DFT results

PET-MAD-S 1.6 (machine-learned potential) gives a free-standing 2D crystal of Tl$_{4}$O$_{3}$ (-2% biaxial strain in its plane) an energy relative to the unstrained cell of 2.107 meV/atom and a mean in-plane stress, positive in tension of -1.063 N/m.
PET-OMat-S (machine-learned potential) predicts that Pt$_{4}$GeSi$_{3}$ [Pm] has a formation energy of -0.6 eV/atom.
DFT-PBEsol predicts that Mg4As2S [P-6m2] has a hole mass (harmonic mean over directions) of 0.490 m_e.
PET-OMat-S (machine-learned potential) gives NiN [F$\bar{4}$3m] a shear modulus (Hill average) of 18.28 GPa, a Young's modulus (Hill average) of 53.29 GPa, an elastic constant C11 of 220.1 GPa, an elastic constant C12 of 201.7 GPa, an elastic constant C44 of 28.89 GPa and a Poisson's ratio (Hill average) of 0.457.
PBE0 gives La$_{2}$YAlO$_{6}$ [P3m1] a calculated band gap of 4.9 eV.
DFT-PBEsol predicts that ZrAgSi2 [P4/nmm] has a density of states within about 0.2 eV of the Fermi level of 0.407 states/eV per atom.
PBE+D3 predicts that Ga$_{2}$SeS [P6$_{3}$mc] has a hole mass (harmonic mean over directions) of 0.307 m_e.
DFT-PBE predicts that marcasite FeS2 [Pnnm] (+0.8% uniaxial strain along [001]) has an electron effective mass of 1.48 m_e.